Computed values

Mg$_{4}$CdZnSe$_{6}$ (No. 10), neutral selenium-site vacancy (site 2 of 4), 48-atom supercell, referenced to the pure elements by PET-OMAD-S+D3(BJ) (machine-learned potential) → ΔE$_{f}$ 2.67 eV